{"compound": "Bi11Ge3SeTe21", "space_group": "P31m", "method": "r2SCAN+rVV10", "maximum site-projected spin moment [Bohr magnetons]": 0.178}
{"compound": "AgGa6Sn", "space_group": "P4/mmm", "system": "substitutional magnesium on the silver site, 1-in-4 replacement", "method": "r2SCAN", "electronic DOS in a window of about ±0.4 eV centered on the Fermi energy [states/eV per atom]": 0.343}
{"compound": "In4P3Sb", "space_group": "Pmm2", "method": "HSE06", "calculated maximum bandgap in the neighbourhood of the Fermi energy [eV]": 0.554, "calculated highest occupied to lowest unoccupied eigenvalue gap [eV]": 0.554}
{"compound": "CdPb5S6", "space_group": "C2/m", "system": "(0 1 0) face, film thickness 18.5 Å", "method": "r2SCAN", "VBM depth below vacuum [eV]": 4.6}
{"compound": "C3La2Mo2", "space_group": "C2/m", "system": "(0 1 0) face, film thickness 8.6 Å", "method": "PBEsol", "surface energy [J/m2]": 1.8}
{"compound": "LaH2I", "space_group": "P-3m1", "system": "sheet, 1 layer", "method": "r2SCAN+D3(BJ)", "conduction band minimum below the vacuum level [eV]": 3.7}
{"compound": "NbS8Sn2Zr", "space_group": "Pm", "method": "mBEEF", "electronic DOS in a window of about ±0.4 eV centered on the Fermi energy [states/eV per atom]": 0.207}
{"compound": "Ir", "space_group": "R-3m", "system": "(11-20) face, film thickness 10.8 Å", "observed": "bulk Ir (phase not stated): band gap = 0 eV (metallic, no gap)", "method": "HSE06", "calculated Eg [eV]": 0.0}
{"compound": "AgCo2GaF8", "space_group": "Cmmm", "method": "vdW-DF2", "remark": "not the ground state", "maximum site-projected spin moment [Bohr magnetons]": 2.638}
{"compound": "GaPdRhZn", "space_group": "P4mm", "system": "(1 1 0) face, film thickness 6.4 Å", "method": "r2SCAN+rVV10", "work function φ [eV]": 4.8}
{"compound": "CaBi2O4", "space_group": "Fdd2", "system": "(010) surface, 14.9 Å film", "method": "LDA", "surface energy [J/m2]": 0.6}
{"compound": "Cs2BiF6", "space_group": "P-3m1", "method": "PET-MAD-S 1.6 (machine-learned potential)", "VRH shear modulus G [GPa]": 12.51, "VRH Young's modulus [GPa]": 31.64, "elastic stiffness constant C11 [GPa]": 39.55, "elastic stiffness constant C12 [GPa]": 15.37, "elastic stiffness constant C13 [GPa]": 15.24, "elastic stiffness constant C33 [GPa]": 31.65}
{"compound": "HfSi2", "space_group": "C2/c", "system": "substitutional gadolinium on the hafnium site, 1-in-10 replacement", "method": "HSE06", "substitution energy [eV]": 0.4}
{"compound": "AgO4PtSc", "space_group": "Imma", "system": "neutral oxygen vacancy (next to 1 Ag, 1 Pt and 2 Sc), 28-atom cell, μi = μi(pure element)", "method": "LDA", "remark": "doubtful: it includes the strain energy of another functional's geometry", "energy of formation [eV]": 3.3}
{"compound": "ScV2", "space_group": "I4/mmm", "system": "(1 0 1) face, film thickness 9.0 Å", "method": "LDA", "calculated Eg [eV]": 0.0}
{"compound": "N3TaZn2", "space_group": "Cmc21", "system": "(1 0 0) face, film thickness 4.9 Å", "method": "PBEsol", "conduction band minimum below the vacuum level [eV]": 3.6}